Computed values

Compound  System  Functional  Remark  Result
pristine ruthenium (0001) substrate  Al atom (in AlCl2; bonded to 2 Cl, and to 3 Ru of the surface) of reacted AlCl3 (split into AlCl2 (on Ru) and Cl (on Ru)), surface coverage 0.99 nm⁻²  r²SCAN ΔSCF on r²SCAN+rVV10 geometries  not checked against measurements; other products may be lower  core-level Al 2p3/2 binding-energy shift (relative to Al bonded to 3 Cl in gaseous AlCl3, after adding the adsorbate-free surface's work function) -4.61 eV; initial-state part of the Al 2p3/2 shift (relative to Al bonded to 3 Cl in gaseous AlCl3, after adding the adsorbate-free surface's work function) -1.29 eV; final-state (screening) part of the Al 2p3/2 shift (relative to Al bonded to 3 Cl in gaseous AlCl3, after adding the adsorbate-free surface's work function) -3.32 eV
gas-phase EI fragmentation pathway TaCl5(C2H4) + e⁻ → TaCl4(C2H4) + Cl⁺ + 2e⁻  -  r²SCAN-D4//ωB97X-D3(BJ)  not checked against measurements  thermochemical threshold energy at 0 K 16.51 eV
isolated slab with 4 metal-atom layers built from bulk ferroelectric Pca21 ZrO2 in the (001) orientation  polar axis c, each side gains 2 H2O for every 27 Å² cell, face names follow the film's polarization when cut  r²SCAN+rVV10  not checked against measurements; the film left that phase as it relaxed, and what it became depends on the search  mean bond length in cation layer 1 (counted from the polarization's positive face) 2.139 Å; mean bond length in cation layer 2 (counted from the polarization's positive face) 2.130 Å; mean bond length in cation layer 3 (counted from the polarization's positive face) 2.130 Å; mean bond length in cation layer 4 (counted from the polarization's positive face) 2.139 Å
a-InGaZnO4 functionalized with OH at 6.9 groups/nm²  adsorbed product of the step O-H* + Ti(NMe2)4 → O-Ti(NMe2)3* + HNMe2, surface coverage 0.86 nm⁻²  r²SCAN on r²SCAN+rVV10 geometries  one small patch, and a learned potential made the glass; the surface is metastable, as it has a lower form; the product may have lower forms  shift of the vacuum level by the adsorbate (relative to the adsorbate-free surface) -0.29 eV
2H-AlN  substitutional Ge impurity at the Al site, net magnetization 1 μB (q = 0), 0 μB (q = -1)  HSE06 + one-dimensional multiphonon theory  one charge is never the lowest (negative U); one vibration describes it poorly; near or past the s-wave limit, so it only shows fast capture; depends on where the coupling is taken; such values missed their lab check badly, and real capture can be far faster  direct multiphonon capture cross-section at 300 K (electron capture at charge 0) 3.5e-14 cm²; direct multiphonon capture cross-section at 150 K (electron capture at charge 0) 3.1e-14 cm²; direct multiphonon capture cross-section at 450 K (electron capture at charge 0) 3.8e-14 cm²; direct multiphonon capture coefficient at 300 K (electron capture at charge 0) 7.4e-07 cm³/s; activation energy of the capture cross-section near 300 K (electron capture at charge 0) 0.01 eV
SiO2 (amorphous, surface OH: 4.1 nm⁻²)  band of the rock of CH3 bonded to N (the lower in wavenumber of 2 such; 3 modes per cell) at the reacting site after the step O-H* + SiMe3(NMe2) → O-SiMe2(NMe2)* + CH4, 1.5 nm² supercell  r²SCAN+rVV10  one small patch, and a learned potential made the glass; noisy force constants; the product may have lower forms  share of the named motion in the band 52 %
breakdown of Ti(NH)I2 already adsorbed on N/Ti-terminated TiN(100) into TiI2* and NH*  -  harmonic transition-state theory on r²SCAN+rVV10//rev-vdW-DF2  the same calculation in rev-vdW-DF2 missed its lab check on barriers; the saddle has no imaginary mode on a rigid slab  log10 of the forward rate constant in s⁻¹ (200 °C) -14.0; log10 of the forward rate constant in s⁻¹ (300 °C) -9.3; log10 of the forward rate constant in s⁻¹ (400 °C) -6.0; log10 of the backward rate constant in s⁻¹ (300 °C, per site at unit coverages) 8.4
non-crystalline Ga-Zn oxide of metal composition Ga:Zn = 1:1  O atom (neighbours Ga at 1.81 Å (which has 4 O), Ga at 1.83 Å (4 O), Zn at 2.04 Å (4 O); 2.28 Å from the defect) at an O vacancy (charge +2; the missing O was bonded to 1 Ga and 3 Zn; nearest metals Zn at 2.0 Å, Zn at 2.3 Å, Zn at 2.5 Å, Ga at 3.2 Å and Ga at 3.2 Å)  HSE06 on r²SCAN geometries  such values missed their lab check; a learned potential made the glass; includes a lasting rearrangement of the glass  quadrupole coupling C_Q of ¹⁷O 5.87 MHz; field-gradient asymmetry η 0.56